Calculated properties

According to DFT (PBEsol), the band of the Si-C stretch of CH3 bonded to Si (mixed with the skeletal bend at Si bonded to C and three N; the higher in wavenumber of 2 such; one mode per cell) at the reacting site after the step N-H* + SiMe2(NMe2)2 → N-SiMe(NMe2)2* + CH4 on β-Si3N4(0001) (NH2: 6.0 nm⁻², NH: 6.0 nm⁻²) (simulation cell of 1.5 nm²) (remark: not checked against measurements; the product may have lower forms) has an infrared intensity I_⊥ (per cell, field perpendicular to the surface plane) of 0.6 km/mol.

At the hybrid DFT (HSE06) level, Cu on Zn's site next to N on O's site in wurtzite ZnO [P63mc] (charge +2, spin 1, about Cs symmetry, nucleus: Cu with 2 O at 1.85 Å and 1 N at 1.87 Å, part of the defect, 1.87 Å from the atom with the most spin) (remark: not checked against measurements) shows a ⁶³Cu NQCC (eQV_zz/h) of -36.3 MHz and a quadrupolar asymmetry parameter η_Q of 0.86.

At the hybrid DFT (HSE06) level, a Co dopant on a Hf site in monoclinic hafnium oxide (charge 0, spin 5/2, about C1 symmetry, nucleus: O with 3 Hf at 2.13 to 2.25 Å and 1 Co at 2.14 Å, 2.14 Å from the atom with the most spin) (remark: a lower, rearranged state exists) shows a ¹⁷O hyperfine coupling (A_xx + A_yy + A_zz)/3 of -8.51 MHz, an electron–nuclear dipolar coupling constant T for ¹⁷O (A∥ = A_iso + 2T) of -2.51 MHz, a quadrupolar coupling constant χ of oxygen-17 of -1.46 MHz, a quadrupolar asymmetry parameter η_Q of 0.68, a site spin magnetisation (Voronoi-cell integration) of 0.076 electrons and a s-orbital spin population in the atom's PAW sphere of 0.005 electrons.

According to hybrid DFT (HSE06), an O vacancy near the interface of amorphous Al2O3 on amorphous SiO2 (4.4 Å into the amorphous Al2O3 from interface 1, at a site bonded to 3 Al) (remark: one site in one model; this method missed its lab check) has a Fermi contact coupling of 27Al at the atom carrying the most spin, charge state +1 of 575.7 MHz.

According to r2SCAN+rVV10, polar o-ZrO2 with 6.25% of the cations replaced by Ge (stress-free cell, one SQS of composition Zr30Ge2O64, uniform +P to -P reversal, polar ↔ spacer layers) has a mean anion shift relative to the cation sublattice of 0.468 Å and an average dynamical charge per anion along the switching path of -1.94 e.

At the hybrid DFT (HSE06) level, an adatom of Se on free-standing monolayer WSe2 (2H) under 2% biaxial compression shows an equilibrium charge state at midgap of 0.00 e and an only stable charge state of 0.00 e.

According to PBE0-D3(BJ), gaseous Al(dmap)(CH3)2 (dmap: 1-dimethylamino-2-propoxide) has a μ of 4.85 D, an E(HOMO) of -6.55 eV, a theoretical H-L gap of 6.13 eV, a zero-point energy (ZPE) of 643.6 kJ/mol and a standard-state entropy at 298 K of 480 J/(mol K).

At the DFT (r2SCAN) level, a Zn atom (neighbours O at 1.97, 1.98, 2.11 and 2.31 Å; H at 1.74 Å; nearest metal Ga at 2.78 Å; 1.74 Å from the defect) at an O vacancy holding one H (charge +1; as H on metal; the missing O was bonded to 1 In and 2 Zn; nearest metals Zn at 1.8 Å, In at 2.2 Å, Zn at 2.9 Å, Ga at 3.1 Å and Ga at 3.2 Å) in reduced-density amorphous InGaZnO4 (ρ = 5.24 g cm⁻³) (remark: such values missed their lab check; a learned potential made the glass) shows a ⁶⁷Zn NMR quadrupolar coupling parameter C_Q of 20.1 MHz and a η_Q of 0.39.

According to r2SCAN with semicore states, an O atom (bonded to 2 Ga and 1 Zn at 1.82 to 2.01 Å) in amorphous In-Ga-Zn-O (In:Ga:Zn = 1:2:1) (defect-free, melt-quenched sample 1) (remark: such values missed their lab check; a learned potential made the glass) has a ¹⁷O quadrupolar coupling constant C_Q of 4.91 MHz.

According to hybrid DFT (HSE06), Hf0.25Zr0.75O2 (polar orthorhombic Pca2₁) doped with Gd on 12.5% of the cation sublattice and charge-balanced by vacancies on 3.12% of O sites (zero stress, single Zr21Hf7Gd4O62 SQS, single domain, axis 1 ∥ long axis, axis 3 ∥ P (fluorite reference)) (remark: not checked against measurements; the polar phase is strongly distorted; a more distorted form of the stress-free polar phase is lower; linear only in small strains; functionals disagree widely) has an e33 of -0.63 C/m².

According to DFT (PBEsol), the silicon vacancy defect on the (110) surface (Si termination) of C49-structured TiSi2 (outermost atoms shifted to the lowest-energy configuration found without enlarging the as-cut cell) (remark: not checked against measurements; its lowest form is 2 × Si vacancy plus Si adatom; uses lower magnetic states in which it wasn't relaxed; another, rearranged cut of this plane is lower; this form of the face wouldn't be stable in equilibrium) has an effective formation energy (stoichiometric bulk reference, 300 °C) of -0.24 eV.

At the DFT (LDA) level, rutile TiO2 with 1 Ti replaced by Ba and 1 oxygen vacancy in a supercell of 12 formula units (most stable configuration found, cell and ions fully relaxed, P1 symmetry, ideal rutile axes (a ≤ b)) (remark: the same calculation in PBEsol on the r2SCAN+rVV10 structure missed its lab check; the rutile cell is probably only metastable; the rutile cell is partly reconstructed; the rutile cell can't hold a distortion that may lower it) shows an aa component of the electronic dielectric tensor of 6.34, a clamped-ion permittivity along the b axis of 6.48 and an electronic (ion-clamped) permittivity along c of 7.38.

At the rev-vdW-DF2 level, an adsorbed H atom on the Al-terminated RuAl(100) surface precovered with 7.4 CH3/nm² (A = 1.07 nm²) (remark: this method missed its lab check on clean surfaces) shows a formation energy E_f with respect to gaseous H2 of -0.38 eV and a ΔE_ads relative to the clean surface (positive = weaker adsorption) of -0.19 eV.

At the ωB97X-D3(BJ) level, gaseous RhBr3⁺ (quartet, cation of: rhodium tribromide) (remark: a ground state's spin is unsure; the ion may have a lower form) shows a Rh partial atomic charge (Hirshfeld) of 0.50 e, a lowest Br Hirshfeld atomic charge of 0.14 e, a highest q_Hirshfeld among the Br atoms of 0.22 e, a Hirshfeld spin population on the Rh atom of 1.57, a lowest Hirshfeld spin population among the bromine atoms of 0.47 and a maximum Hirshfeld atomic spin population for Br of 0.49.

At the DFT (r2SCAN) level, a complex of interstitial N and a Ge dopant on an Al site in AlN (aluminum nitride) (minimum-energy configuration at every charge state) (remark: not checked against measurements) shows a (0/-2) thermodynamic transition level above the valence band edge of 3.87 eV, a rate of change with pressure of E_T − E_V for the (0/-2) level of 11 meV/GPa and a pressure coefficient of E_C − ε(0/-2) of 31 meV/GPa.

At the RPBE on rescaled rev-vdW-DF2 geometries level, subsurface interstitial O under the Al/Co-terminated CoAl(110) surface (the most weakly bound atom of an adsorbed layer of 10.3 O atoms/nm² (7 per cell), with the others left on the surface, most stable site up to 2.15 Å deep) (remark: the same calculation in rev-vdW-DF2 missed its lab check on pure metals; metastable, as a structure with another adatom moved lies lower; reference state: magnetic, but relaxed without spin) shows a ΔE relative to on-surface O of 1.44 eV.